formula & space group & case & method & remark & result \\
\hline
alpha-quartz SiO2 & P3221 & B on Si's site next to interstitial F & HSE06 & B_Si–F_i can rearrange into a lower defect; F_i can rearrange into a lower defect & E_bind ((B(Si)–F(i))^- formed from B(Si)^- + F(i)^0, energy released on pairing) 0.64 eV \\
W17O47 & P2/m & - & r2SCAN & - & net magnetic moment μ 0.00 μB/atom \\
orthorhombic Au3Ga5Sr2 & Ibam, orthorhombic & neutral missing Sr atom, Sr-rich & r2SCAN & - & defect formation energy 3.54 eV \\
m-HfO2 & - & substitutional S on the O site next to substitutional La on the Hf site & HSE06 & the host may rearrange around La_Hf–S_O(+7); La_Hf–S_O(+7) may not be converged; the host may rearrange around La_Hf(+1); the host may rearrange around S_O(+6); S_O(+6) may not be converged; a level of La_Hf–S_O may be missing & E_bind ((La(Hf)–S(O))^7+ formed from La(Hf)^+ + S(O)^6+, energy released on pairing) 1.10 eV \\
hexagonal CaOSZn & P63mc, hexagonal & missing S atom & r²SCAN with HSE06 band edges & - & trap level Et − Ev (2+/0) 1.64 eV; trap depth Ec − Et (2+/0) 2.40 eV; trap level Et − Ev (0/-) 3.47 eV; trap depth Ec − Et (0/-) 0.58 eV; trap level Et − Ev (-/2-) 3.91 eV; trap depth Ec − Et (-/2-) 0.13 eV \\
monoclinic HfTa2Te6 & C2/m, monoclinic & - & r²SCAN+rVV10 & - & single-layer total magnetization 1.05 μB per formula unit; overall nucleus-to-nucleus thickness of the 2D sheet 3.71 Å; basal spacing of the crystal 6.83 Å; d_min (interlayer, atom to atom) 3.90 Å \\
monoclinic C6Ta5V & C2/m, monoclinic & neutral missing vanadium atom, V-rich & r2SCAN & - & formation energy of the unrelaxed defect 3.84 eV; total magnetic moment change ΔM 1.3 μ_B \\
trigonal Ba3CaIr2O9 & P-3m1, trigonal & (10-10) face, a half-occupied layer of O termination above O & r2SCAN & - & Ir magnetic moment (topmost sites, within atomic spheres) 0.57 μ_B \\
orthorhombic CuGaLa2Se5 & Cmc21, orthorhombic & Ga-on-Cu antisite defect & r²SCAN+rVV10 with HSE06 band edges & further charges may be stable & emission FWHM at 300 K for hole capture in charge state +1 0.30 eV \\
orthorhombic AlNOZn & Pmc21, orthorhombic & substitutional In on the Zn site, in equilibrium with the phases into which the crystal would decompose & r²SCAN with HSE06 band edges & - & formation energy at the VBM for charge state +1 -1.26 eV; formation energy at the VBM for charge state 0 2.14 eV \\
rhombohedral Te & R-3, rhombohedral & H interstitial & r²SCAN+rVV10 with HSE06 band edges & - & trap level Et − Ev (+/-) 0.51 eV; trap depth Ec − Et (+/-) 0.39 eV \\
orthorhombic Cu2S4SiZn & - & missing Si atom & r²SCAN with HSE06 band edges & further charges may be stable & number of unpaired spins in charge state +2 0.00; number of unpaired spins in charge state -1 1; number of unpaired spins in charge state -2 2; number of unpaired spins in charge state -3 1; number of unpaired spins in charge state -4 0.00 \\
Mg2InSbN4 & Pmn21 & O on N's site, site 2a at 0 0.68 0.63 & HSE06 & - & trap level Et − Ev (+/0) 2.21 eV; trap depth Ec − Et (+/0) 0.03 eV \\
monoclinic C5Nb6 & - & dilute substitutional O on the C site & r2SCAN & - & heat of solution ΔH_sol at the solubility limit 1.00 eV; volume change ΔV -1.3 Å³ per solute atom \\
monoclinic N6TaZr5 & C2/m, monoclinic & (10-1) face, N6TaZr5 termination above N6TaZr5 & r2SCAN & - & E_surf 1.50 J/m2 \\
orthorhombic BPS4 & I222, orthorhombic & (001) face, 2 S termination above BP & r²SCAN+rVV10 & - & E_surf 0.13 J/m2 \\